Simulation summary

- Zr3ZnO (space group #63): linear response in r2SCAN λe-ph 0.50
- InSb2Te4 (space group #166): linear response in PBEsol λe-ph 0.91
- TaV2C (space group #63): linear response in r2SCAN λe-ph 0.22
- Ti2VC3 (space group #164), spin-orbit: if heavy: linear response in r2SCAN λe-ph 0.51
- CaCu10Zn2 (space group #69): linear response in r2SCAN λe-ph 0.27
- Y5ZnS4 (space group I4/m): linear response in r2SCAN λe-ph 0.24
- Sc2BiTe (space group Pbcm): linear response in r2SCAN λe-ph 0.21
- HoScOs (space group #62): linear response in r2SCAN λe-ph 0.18
- Li13Ag3 (space group #38): linear response in r2SCAN λe-ph 0.42
- Ti2TcAl (space group #225): linear response in r2SCAN λe-ph 0.23
- MgZr8 (space group Cmcm), spin-orbit: if heavy: linear response in r2SCAN λe-ph 0.57
- NbMoC (space group Fdd2): linear response in r2SCAN λe-ph 0.47
- AgAu7 (space group Fm-3m): linear response in r2SCAN λe-ph 0.21
- NbGa3 (space group I4/mmm): linear response in PBEsol λe-ph 0.12
- Ti3ZnO (space group #63): linear response in r2SCAN λe-ph 0.41
- Ca2Zn3Al6 (space group #189): linear response in r2SCAN λe-ph 0.31